DFT (PBE) gives BaLaPt₂ in Fm3̄m, cubic a total magnetic moment per atom of 0.00 μ_B/atom.

r2SCAN meta-GGA gives Li₁₀CuO₄(O₂)₂ in P4̄, tetragonal a calculated bandgap energy of 1.30 eV.

HSE06 hybrid DFT gives LuZn3GaO6 in R3m a calculated smallest valence-to-conduction band separation at the same k-point of 3.27 eV, a ρ_calc of 6.73 g cm⁻³ and a formation energy with respect to competing phases of 23 meV per atom.

DD-r2SCANH predicts that Na₂LiPO₄ in Cmc2₁, orthorhombic has a calculated bandgap energy of 8.74 eV.